Computed values

cleavage of the Mo–O bond by aqueous OH⁻ in the MoO2(OH)-OMoO2OH cluster model of MoO3, no extra explicit H2O, [etchant] = 1 M, hydrolytic pathway; PBE0-D3(BJ)/SMD//B3LYP-D4 (remark: this method missed its lab check; includes the metal's uptake of water; the metal may hold too few waters; with so few waters the separated reactants lie too high, so the etchant seems too reactive; forms with a further bridge, which can be much lower, were left out); G(reactant complex) − G(separated reactants) at 25 °C: -150.4 kJ/mol; Gibbs free energy of activation for Mo–O bond cleavage at 25 °C relative to the separated reactants: -123.5 kJ/mol; Gibbs free energy change from the separated reactants to the product complex at 25 °C: -130.4 kJ/mol
reaction of H3PO4 with ScCl2(H2O)–NHSc(OH)2(H2O) (model compound for ScN) that cleaves the Sc–N linkage in aqueous solution, explicit solvation by 3 further H2O, 1 mol dm⁻³ etchant, mechanism in which the metal first coordinates the new ligand; PBE0-D3(BJ)/SMD//B3LYP-D4 (remark: this method missed its lab check; includes the metal's uptake of water; the metal may hold too few waters; forms with a further bridge, which can be much lower, were left out); G(reactant complex) − G(separated reactants) at 25 °C: -109.6 kJ/mol; Gibbs free energy of the first transition state (Sc-O bond formation) relative to the separated reactants at 25 °C: -94.4 kJ/mol; relative Gibbs energy ΔG of the intermediate (bond uncleaved, incoming non-water group bound to the metal, 25 °C, separated reactants as zero): -137.4 kJ/mol; Gibbs free energy change from the separated reactants to the product complex at 25 °C: -190.4 kJ/mol
aqueous cleavage of the Si-N bond of Si(SiH3)2(NH2)-NHSiH3 (a cluster model of silicon-rich nitride) by F⁻, 3 additional explicit water molecules, 1 M etchant, associative mechanism; ωB97M-V/C-PCM//B3LYP-D4 (remark: this method missed its lab check); G(reactant complex) − G(separated reactants) at 25 °C: 32.7 kJ/mol; Gibbs free energy of the first transition state (Si-F bond formation) relative to the separated reactants at 25 °C: 36.4 kJ/mol; relative Gibbs energy of intermediate 1 (adduct, 25 °C, separated reactants = 0): 31.7 kJ/mol; free energy of the hydrogen-transfer transition state TS2 with respect to the isolated reactants at 25 °C: 72.0 kJ/mol; Gibbs energy ΔG of the 2nd intermediate (addition complex) relative to the infinitely separated reactants at 25 °C: 75.2 kJ/mol; Gibbs free energy change from the separated reactants to the product complex at 25 °C: 11.8 kJ/mol
Si-N bond breaking by H2O, with assistance from H3PO4, in the water-solvated SiF3-NHBH2 cluster model of SiBN, 3 additional explicit water molecules, 1 M etchant, associative mechanism; r2SCAN-D4/SMD//B3LYP-D4 (remark: this method missed its lab check); G(reactant complex) − G(separated reactants) at 25 °C: 21.9 kJ/mol; relative Gibbs energy of intermediate 1 (adduct, 25 °C, separated reactants = 0): 12.7 kJ/mol; free energy of the hydrogen-transfer transition state TS2 with respect to the isolated reactants at 25 °C: 10.8 kJ/mol; Gibbs energy ΔG of the 2nd intermediate (addition complex) relative to the infinitely separated reactants at 25 °C: 6.0 kJ/mol; relative Gibbs energy of the third transition state (hydrogen transfer, 25 °C, separated reactants = 0): 52.2 kJ/mol; Gibbs energy of the third reaction intermediate (adduct) minus the summed Gibbs energies of the individual reactants at 25 °C: 22.1 kJ/mol
wet-chemical Si-H bond oxidation by aqueous H2SO5 in a Si(GeH3)3-H cluster representing SiGe, 3 additional explicit water molecules, 1 M preassociated etchant, single-step oxidation; ωB97M-V/SMD//B3LYP-D4 (remark: this method missed its lab check); G(reactant complex) − G(separated reactants) at 25 °C: 28.7 kJ/mol; Gibbs free energy change from the separated reactants to the product complex at 25 °C: -398.1 kJ/mol
reaction of H3PO4 with the scandium silicate model compound Sc(OH)2(H2O)-OSi(OH)3 to break the Sc–O bond under aqueous conditions, explicit solvation by 3 further H2O, 1 mol dm⁻³ etchant, mechanism in which the metal first coordinates the new ligand; PBE0-D3(BJ)/SMD//B3LYP-D4 (remark: this method missed its lab check; includes the metal's uptake of water; the metal may hold too few waters; forms with a further bridge, which can be much lower, were left out); G(reactant complex) − G(separated reactants) at 25 °C: -82.8 kJ/mol; Gibbs free energy of the first transition state (Sc-O bond formation) relative to the separated reactants at 25 °C: -58.1 kJ/mol; Gibbs free energy of the first intermediate (bond intact, new non-water ligand on the metal) relative to the separated reactants at 25 °C: -115.2 kJ/mol; free energy of the hydrogen-transfer transition state TS2 with respect to the isolated reactants at 25 °C: -76.4 kJ/mol; Gibbs free energy of the second intermediate (bond intact, new non-water ligand on the metal) relative to the separated reactants at 25 °C: -78.2 kJ/mol; Gibbs energy ΔG of the Sc–O bond-breaking transition state TS3 at 25 °C referenced to infinitely separated reactants: -67.8 kJ/mol
the aqueous cleavage of the Si-C bond of Si(OH)3-C2H5 (a cluster model of a low-k film, as made or after a plasma) by acid hydrolysis with H3O⁺, 3 further explicit waters, etchant at 1 mol/L, dissociative path; ωB97M-V/SMD//B3LYP-D4 (remark: this method missed its lab check; probably too high, as the hydronium must stay beside the bond); G(reactant complex) − G(separated reactants) at 25 °C: 28.8 kJ/mol; Gibbs energy of the first transition state relative to the separated reactants (Si-C breaks and H transfer, 25 °C): 171.1 kJ/mol; Gibbs energy of the reaction intermediate referenced to the infinitely separated reactants (after bond scission, with no group in its place, 25 °C): 127.8 kJ/mol; Gibbs free energy change from the separated reactants to the product complex at 25 °C: -58.3 kJ/mol
aq. H2O2 oxidation of Ga(OH)2(H2O)-PH2 (Ga-P bond, GaP cluster model), no additional explicit water molecules, 1 M etchant, stepwise oxidation; ωB97M-V/C-PCM//B3LYP-D4 (remark: this method missed its lab check; includes the metal's uptake of water; the metal may hold too few waters); G(reactant complex) − G(separated reactants) at 25 °C: 3.3 kJ/mol; Gibbs energy of the first transition state relative to the separated reactants (Ga-O forms, Ga-O breaks and H transfer, 25 °C): 60.3 kJ/mol; Gibbs free energy of the first intermediate (bond intact, new non-water ligand on the metal) relative to the separated reactants at 25 °C: 7.0 kJ/mol; ΔG(separated reactants → TS2) at 25 °C with 3 H transfers in TS2: 93.2 kJ/mol; Gibbs free energy of the second intermediate (bond intact, new non-water ligand on the metal) relative to the separated reactants at 25 °C: 21.5 kJ/mol; Gibbs free energy change from the separated reactants to the product complex at 25 °C: -352.9 kJ/mol
cleavage of the Si–O bond in Si(CH2CH2CF3)(CH3)2-OSiH3 (a model cluster for a silylated oxide or low-k dielectric) by aqueous OH⁻, 3 additional explicit water molecules, 1 M etchant, associative mechanism; LC-ωPBE-D3(BJ)/SMD//B3LYP-D4 (remark: this method missed its lab check); G(reactant complex) − G(separated reactants) at 25 °C: 36.2 kJ/mol; Gibbs free energy of the first transition state (Si-O bond formation) relative to the separated reactants at 25 °C: 80.0 kJ/mol; ΔG(INT) vs. separated reactants (adduct, 25 °C): 74.0 kJ/mol; Gibbs energy of the Si–O cleavage transition state (TS2) at 25 °C measured from the reactants at infinite separation: 78.3 kJ/mol; Gibbs free energy change from the separated reactants to the product complex at 25 °C: 10.8 kJ/mol
aqueous-phase scission of the Si-C linkage by NH2O⁻ in the Si(OH)2F-CH3 cluster representing an organosilicate low-κ dielectric, 3 additional explicit water molecules, 1 M etchant, associative mechanism; ωB97M-V/SMD//B3LYP-D4 (remark: this method missed its lab check); G(reactant complex) − G(separated reactants) at 25 °C: -29.7 kJ/mol; Gibbs free energy of the first transition state (Si-O bond formation) relative to the separated reactants at 25 °C: 13.8 kJ/mol; relative Gibbs energy of intermediate 1 (adduct, 25 °C, separated reactants = 0): -15.1 kJ/mol; ΔG‡ of TS2 (Si–O bond making with H transfer, 25 °C) measured from the separated reactants: 67.3 kJ/mol; Gibbs energy ΔG of the 2nd intermediate (addition complex) relative to the infinitely separated reactants at 25 °C: 52.4 kJ/mol; ΔG_TS3 (relative to separated reactants, Si-C breaking, H transfer, T = 25 °C): 114.4 kJ/mol
HF2⁻ attack on Si(SiH3)3-H (a cluster representing silicon) with Si–H cleavage in water, 2 additional explicit water molecules, 1 M etchant, associative mechanism; LC-ωPBE-D3(BJ)/SMD//B3LYP-D4 (remark: this method missed its lab check); G(reactant complex) − G(separated reactants) at 25 °C: 32.8 kJ/mol; Gibbs free energy of the first transition state (Si-F bond formation) relative to the separated reactants at 25 °C: 78.9 kJ/mol; ΔG(INT) vs. separated reactants (adduct, 25 °C): 74.5 kJ/mol; Gibbs free energy change from the separated reactants to the product complex at 25 °C: -23.6 kJ/mol
aqueous-phase scission of the Si-O linkage by HF2⁻ in the Si(CH3)(OH)2-OSiH3 cluster representing an organosilicate low-κ dielectric, 4 additional explicit water molecules, 1 M etchant, associative mechanism; ωB97M-V/SMD//B3LYP-D4 (remark: this method missed its lab check); G(reactant complex) − G(separated reactants) at 25 °C: 13.1 kJ/mol; Gibbs free energy of the first transition state (Si-F bond formation) relative to the separated reactants at 25 °C: 51.6 kJ/mol; ΔG(INT) vs. separated reactants (adduct, 25 °C): 48.0 kJ/mol; free-energy change from the separated reactants to the second transition state (Si–O bond scission accompanied by hydrogen transfer) at 25 °C: 57.3 kJ/mol; Gibbs free energy change from the separated reactants to the product complex at 25 °C: 19.6 kJ/mol
Si-Si oxidation step for Si in HCl/H2O2/H2O solution (cluster model: Si(SiH3)2F-SiH3), 3 additional explicit water molecules, 1 M preassociated etchant, single-step oxidation; ωB97M-V/C-PCM//B3LYP-D4 (remark: this method missed its lab check); G(reactant complex) − G(separated reactants) at 25 °C: 23.0 kJ/mol; ΔG‡ relative to separated reactants for 2 Si-O bonds forming, Si-Si bond breaking, O-O bond breaking and 2 H transfers, 25 °C: 115.0 kJ/mol; Gibbs free energy change from the separated reactants to the product complex at 25 °C: -507.2 kJ/mol
oxidative attack of aqueous H2O2, accompanied by the F⁻ ion, on the Si–Ge bond of the SiGe model cluster SiH(GeH3)2-GeH3, multi-step oxidation pathway, 3 extra explicit waters, 1 mol L⁻¹ pre-associated etchant; PBE0-D3(BJ)/SMD//B3LYP-D4 (remark: this method missed its lab check); G(reactant complex) − G(separated reactants) at 25 °C: 21.3 kJ/mol; ΔG‡(TS1) relative to separated reactants (Si–O formation + 2 H transfers, 25 °C): 80.4 kJ/mol; ΔG(INT) vs. separated reactants (adduct, 25 °C): 74.7 kJ/mol; G_rel of TS2 (Ge–O formation, Si–Ge and O–O scission, H-transfer, 25 °C, zero at isolated reactants): 98.4 kJ/mol; Gibbs free energy change from the separated reactants to the product complex at 25 °C: -369.4 kJ/mol
the aqueous cleavage of the Si-Si bond of Si(OH)3-Si(SiH3)3 (a cluster model of silicon) by OH⁻, 3 further explicit waters, etchant at 1 mol/L, associative path; r2SCAN-D4/SMD//B3LYP-D4 (remark: this method missed its lab check); G(reactant complex) − G(separated reactants) at 25 °C: -25.5 kJ/mol; ΔG at 25 °C from the separated reactants to the first transition state (Si–O bond formation with hydrogen transfer): 32.9 kJ/mol; relative Gibbs energy of intermediate 1 (adduct, 25 °C, separated reactants = 0): 6.2 kJ/mol; free energy of intermediate 2, with the bond cleaved and a new group on the centre, relative to the isolated reactants at 25 °C: -55.8 kJ/mol; relative Gibbs energy of the third transition state (hydrogen transfer, 25 °C, separated reactants = 0): -47.1 kJ/mol; Gibbs free energy change from the separated reactants to the product complex at 25 °C: -98.4 kJ/mol
F⁻ attack on the Si-Si bond of SiH3-SiH3 in aqueous solution (silicon cluster model), 1 explicit waters beyond the reactants, c(etchant) = 1 mol/L, associative; r2SCAN-D4/SMD//B3LYP-D4 (remark: this method missed its lab check; with so few waters the separated reactants lie too high, so the etchant seems too reactive); G(reactant complex) − G(separated reactants) at 25 °C: 19.5 kJ/mol; relative Gibbs energy of intermediate 1 (adduct, 25 °C, separated reactants = 0): 13.6 kJ/mol; free energy of intermediate 2, with the bond cleaved and a new group on the centre, relative to the isolated reactants at 25 °C: 45.2 kJ/mol; relative Gibbs energy of IM3 at 25 °C (bond broken, new group bound to the center, separated reactants = 0): 40.5 kJ/mol; Gibbs free energy of the fourth transition state (H transfer) relative to the separated reactants at 25 °C: 36.7 kJ/mol; Gibbs free energy change from the separated reactants to the product complex at 25 °C: -60.5 kJ/mol